First-principles data

InGaZnO₄ in a low-density amorphous state at 5.53 g/cm³, O atom (neighbours Ga at 1.80 Å (which has 4 O), Zn at 1.87 Å (4 O), Zn at 1.97 Å (4 O)), defect-free, quenched sample 1, 1 eV broadening, energy scale calibrated to ZnO's measured peak | r2SCAN with a full core hole (remark: such values missed their lab check; a learned potential made the glass) | leading-edge position of the O K-edge XAS at σ_abs = 0.25 Mb: 532.15 eV | spectral centroid Ec of the oxygen K-edge absorption in the range 528 to 548 eV: 538.90 eV | position of the 1st of 2 absorption peaks at the O K edge: 535.8 eV | absorption peak position E_peak at the O K edge (peak 2 of 2): 542.2 eV